First-principles data

compound  space group  system  theory  remark  heat of formation [eV atom⁻¹]
intermetallic PdAuSn8  #21  -  r²SCAN  -  -0.06
In5AlSbPAs4  #6  -  PET-OMat-S (machine-learned potential)  -  -0.22
hafnium zirconate  #88  -  GGA-PBE  doubtful: it includes the strain energy of another functional's geometry  -3.59
MoCoSi  F-43m  -  GGA-PBE  -  -0.21
Ga2BP3  #156  -  r²SCAN  -  -0.28
Bi5AsSe4Te5  #156  -  PBEsol+D3(BJ)  doubtful: it includes the strain energy of another functional's geometry  -0.19
CdHgZnTe3  Cm  Cm order with 57% unlike pairs  PET-OMat-S (machine-learned potential)  -  -0.36
intermetallic Ag2Cu2In3Sn  #25  -  PET-OMat-S (machine-learned potential)  -  0.01
Na4Au2CSe  #38  -  GGA-PBEsol  -  -0.08
Zr2CN  #59  -  PET-OMat-S (machine-learned potential)  -  -1.42
SnGeTe2  #12  C2/m order  MACE-MPA-0 (machine-learned potential)  -  -0.20
manganese bismuth lead oxide Mn2Bi2Pb4O13  #44  -  PBE+U  -  -1.53